{"formula": "nitrosyl fluoride", "sg": "Pnma", "xc": "r2SCAN+rVV10", "theoretical band gap [eV]": 3.36}
{"formula": "TlBaPbBiAsF5", "sg": "P3m1", "xc": "HSE06 hybrid DFT", "theoretical band gap [eV]": 0.00}
{"formula": "BaPbGe", "sg": "Pnma", "xc": "HSE06 hybrid DFT", "theoretical band gap [eV]": 0.42}
{"formula": "Ba6Ru2NH12F", "sg": "P4/mnc", "xc": "HSE06 hybrid DFT", "theoretical band gap [eV]": 3.28}